Computed values

When BaZrN2 [R-3m] is calculated with r2SCAN, the elastic tensor component C33 is 355.5 GPa, the elastic tensor component C44 is 76.79 GPa, the ν (Hill average) is 0.238, the longitudinal acoustic velocity (polycrystalline average) is 6.396 km s⁻¹, the isotropic aggregate VS is 3.749 km s⁻¹ and the Debye characteristic temperature from elastic data is 491.9 K.
When Y4Zn2Al [R-3m] is calculated with HSE06, the elastic tensor component C33 is 91.99 GPa, the elastic tensor component C44 is 26.90 GPa, the ν (Hill average) is 0.275, the longitudinal acoustic velocity (polycrystalline average) is 4.172 km s⁻¹, the isotropic aggregate VS is 2.323 km s⁻¹ and the Debye characteristic temperature from elastic data is 261.3 K.
We ran PBEsol on BaSe [P63/mmc] and found that its elastic tensor component C33 is 88.55 GPa, its elastic tensor component C44 is 24.23 GPa, its ν (Hill average) is 0.278, its longitudinal acoustic velocity (polycrystalline average) is 3.575 km s⁻¹, its isotropic aggregate VS is 1.982 km s⁻¹ and its Debye characteristic temperature from elastic data is 201.3 K.
We ran rev-vdW-DF2 on Al3Se2S [P3m1] (at 3 GPa) and found that its elastic tensor component C33 is 77.69 GPa, its elastic tensor component C44 is 19.11 GPa and its ν (Hill average) is 0.275.
We ran HSE06 on Ac2SeTeH2 [P-3m1] (on the lattice of Ac2SeTeF2) and found that its elastic tensor component C33 is 91.33 GPa, its elastic tensor component C44 is 36.94 GPa, its ν (Hill average) is 0.203, its longitudinal acoustic velocity (polycrystalline average) is 3.669 km s⁻¹, its isotropic aggregate VS is 2.239 km s⁻¹ and its Debye characteristic temperature from elastic data is 253.0 K.
We ran rVV10 on Nb3S2 [I4/mmm] and found that its elastic tensor component C33 is 55.22 GPa, its elastic tensor component C44 is 23.56 GPa and its ν (Hill average) is 0.223.
When TaNi2Al5 [I4/mmm] (at 6 GPa) is calculated with r2SCAN, the elastic tensor component C33 is 276.4 GPa, the elastic tensor component C44 is 132.6 GPa, the ν (Hill average) is 0.248, the longitudinal acoustic velocity (polycrystalline average) is 6.887 km s⁻¹, the isotropic aggregate VS is 3.984 km s⁻¹ and the Debye characteristic temperature from elastic data is 556.6 K.
We ran PBEsol on RbLiCrO4 [P63] and found that its elastic tensor component C33 is 63.13 GPa, its elastic tensor component C44 is 18.05 GPa, its ν (Hill average) is 0.281, its longitudinal acoustic velocity (polycrystalline average) is 4.064 km s⁻¹, its isotropic aggregate VS is 2.243 km s⁻¹ and its Debye characteristic temperature from elastic data is 293.5 K.
When La3PtPd8 [R-3m] is calculated with r2SCAN, the elastic tensor component C33 is 196.8 GPa, the elastic tensor component C44 is 29.60 GPa, the ν (Hill average) is 0.369, the longitudinal acoustic velocity (polycrystalline average) is 4.121 km s⁻¹, the isotropic aggregate VS is 1.879 km s⁻¹ and the Debye characteristic temperature from elastic data is 235.4 K.
When SrPdF6 [R-3] is calculated with PBEsol, the elastic tensor component C33 is 39.59 GPa, the elastic tensor component C44 is 21.04 GPa, the ν (Hill average) is 0.249, the longitudinal acoustic velocity (polycrystalline average) is 2.603 km s⁻¹, the isotropic aggregate VS is 1.506 km s⁻¹ and the Debye characteristic temperature from elastic data is 200.2 K.
We ran r2SCAN on CaPbTe2 [P4/mmm] and found that its elastic tensor component C33 is 102.9 GPa, its elastic tensor component C44 is 15.38 GPa, its ν (Hill average) is 0.250, its longitudinal acoustic velocity (polycrystalline average) is 3.482 km s⁻¹, its isotropic aggregate VS is 2.010 km s⁻¹ and its Debye characteristic temperature from elastic data is 205.3 K.
We ran r2SCAN on Co4ZnAl3 [P4/mmm] and found that its elastic tensor component C33 is 322.9 GPa, its elastic tensor component C44 is 159.3 GPa, its ν (Hill average) is 0.224, its longitudinal acoustic velocity (polycrystalline average) is 7.267 km s⁻¹, its isotropic aggregate VS is 4.333 km s⁻¹ and its Debye characteristic temperature from elastic data is 636.8 K.
When Ca4BiSe2Cl [I4/mmm] is calculated with LDA, the elastic tensor component C33 is 104.8 GPa, the elastic tensor component C44 is 21.07 GPa, the ν (Hill average) is 0.244, the longitudinal acoustic velocity (polycrystalline average) is 4.420 km s⁻¹, the isotropic aggregate VS is 2.573 km s⁻¹ and the Debye characteristic temperature from elastic data is 286.6 K.
When W4Mo3 [R-3m] is calculated with PBEsol, the elastic tensor component C33 is 485.5 GPa, the elastic tensor component C44 is 157.2 GPa, the ν (Hill average) is 0.293, the longitudinal acoustic velocity (polycrystalline average) is 5.662 km s⁻¹, the isotropic aggregate VS is 3.061 km s⁻¹ and the Debye characteristic temperature from elastic data is 407.6 K.
When Nb2MoRu [P4/mmm] is calculated with PBEsol, the elastic tensor component C33 is 433.5 GPa, the elastic tensor component C44 is 81.30 GPa, the ν (Hill average) is 0.323, the longitudinal acoustic velocity (polycrystalline average) is 6.141 km s⁻¹, the isotropic aggregate VS is 3.139 km s⁻¹ and the Debye characteristic temperature from elastic data is 416.5 K.
When Cu2NiSn [P4/nmm] is calculated with r2SCAN, the elastic tensor component C33 is 161.9 GPa, the elastic tensor component C44 is 76.08 GPa, the ν (Hill average) is 0.369, the longitudinal acoustic velocity (polycrystalline average) is 4.623 km s⁻¹, the isotropic aggregate VS is 2.107 km s⁻¹ and the Debye characteristic temperature from elastic data is 297.1 K.
When BaYSe2H [P4/mmm] (on the lattice of BaYSe2F) is calculated with r2SCAN, the elastic tensor component C33 is 82.58 GPa, the elastic tensor component C44 is 18.77 GPa, the ν (Hill average) is 0.240, the longitudinal acoustic velocity (polycrystalline average) is 4.273 km s⁻¹, the isotropic aggregate VS is 2.501 km s⁻¹ and the Debye characteristic temperature from elastic data is 274.6 K.
We ran PBEsol on CaSn2S3 [P-3m1] and found that its elastic tensor component C33 is 94.21 GPa, its elastic tensor component C44 is 50.07 GPa, its median energy of optical excitations is 3.223 eV, its ν (Hill average) is 0.269, its longitudinal acoustic velocity (polycrystalline average) is 4.937 km s⁻¹ and its isotropic aggregate VS is 2.774 km s⁻¹.
We ran PBEsol on LaKF4 [P4/mmm] (on the lattice of LaAgF4) and found that its elastic tensor component C33 is 102.7 GPa, its elastic tensor component C44 is 25.76 GPa, its ν (Hill average) is 0.328, its longitudinal acoustic velocity (polycrystalline average) is 5.275 km s⁻¹, its isotropic aggregate VS is 2.671 km s⁻¹ and its Debye characteristic temperature from elastic data is 356.9 K.
When SnSi7C3Ge5 [R3m] is calculated with PBEsol, the elastic tensor component C33 is 238.7 GPa, the elastic tensor component C44 is 55.14 GPa, the ν (Hill average) is 0.254, the estimated Vickers hardness (empirical correlation) is 8.465 GPa, the longitudinal acoustic velocity (polycrystalline average) is 6.345 km s⁻¹ and the isotropic aggregate VS is 3.644 km s⁻¹.
When AgPtAu6 [I4/mmm] is calculated with PBEsol, the elastic tensor component C33 is 201.3 GPa, the elastic tensor component C44 is 48.75 GPa, the ν (Hill average) is 0.419, the longitudinal acoustic velocity (polycrystalline average) is 3.449 km s⁻¹, the isotropic aggregate VS is 1.285 km s⁻¹ and the Debye characteristic temperature from elastic data is 170.1 K.
We ran optB86b-vdW on CS2 [P42/mnm] and found that its elastic tensor component C33 is 9.60 GPa, its elastic tensor component C44 is 3.44 GPa and its ν (Hill average) is 0.367.
We ran r2SCAN on ZrHf2N [P4/nmm] and found that its elastic tensor component C33 is 197.4 GPa, its elastic tensor component C44 is 97.76 GPa, its ν (Hill average) is 0.249, its longitudinal acoustic velocity (polycrystalline average) is 4.877 km s⁻¹, its isotropic aggregate VS is 2.818 km s⁻¹ and its Debye characteristic temperature from elastic data is 359.3 K.
When BaBiPO6 [P312] is calculated with r2SCAN, the elastic tensor component C33 is 125.3 GPa, the elastic tensor component C44 is 36.09 GPa, the ν (Hill average) is 0.319, the longitudinal acoustic velocity (polycrystalline average) is 5.184 km s⁻¹, the isotropic aggregate VS is 2.672 km s⁻¹ and the Debye characteristic temperature from elastic data is 364.1 K.